Calculated properties

Task: estimate the r2SCAN+D3(BJ) result for NbVI6 in #162.
Answer: maximum site-projected spin moment 2.571 μ_B

Q: What does HSE12+SOC give for a (001)-cut slab of AuAg4 (about 10 Å thick ({100} on the underlying cubic axes), with Li for the outermost Ag)?
A: The calculated electronic band gap is 0.00 eV.